Computed values

Calculations on an Al-on-Hf substitution paired with a W-on-Hf substitution in baddeleyite-type HfO<sub>2</sub> (charge -1, spin 1, about C1 symmetry, nucleus: Al with 6 O at 1.85 to 2.12 Å, part of the defect, 3.35 Å from the atom with the most spin) with DFT-HSE06 yield a net spin within the atom's Voronoi cell of 0.008 electrons, a local s-channel spin population (PAW-sphere projection) of 0.004 electrons and a PAW-sphere p spin population of the atom of 0.002 electrons.